Simulation summary

According to DFT (PBEsol), the (010) surface of Cd3ZnS2Se2 (Cm) (10.3 Å film) has a conduction band minimum below the vacuum level of 4.24 eV.